DFT results

We ran r²SCAN on Pd4GeSe8 (R-3m) and found that its mean interband ε2 from 800 to 2500 nm is 23.
When iridium-193 Mössbauer spectra of La4RhIrSe2 (P2/m) is calculated with r2SCAN+rVV10, the isomer shift against Ir metal (Ir) is 3.82 mm/s.
We ran r²SCAN on MnCu5Au6 (P2/m) and found that its formation energy is -0.09 eV/atom.
When Nb2AuAl3 (P6_3/mmc) is calculated with r²SCAN, the plasma frequency is 2.54 eV, the rms Fermi velocity is 3.82 ×10⁵ m/s, the resistivity times mean free path is 30.6 ×10⁻¹⁶ Ω m², the lowest plasma frequency is 1.95 eV, the highest plasma frequency is 3.44 eV and the resistivity times mean free path along best axis is 17.0 ×10⁻¹⁶ Ω m².